Computed values

Task: estimate the HSE06 hybrid DFT result for a hydrogen dopant on a fluorine site in orthorhombic YF₃ (8d site, nearest neighbors 3 Y + 8 F, mean bond length 2.55 Å).
Answer: distance from the H atom to its nearest neighbour, Y (charge -3) 2.05 Å, displacement of the H atom from the lattice site (charge -3) 0.92 Å, distance from the H atom to its nearest neighbour, Y (charge -4) 2.06 Å and displacement of the H atom from the lattice site (charge -4) 0.97 Å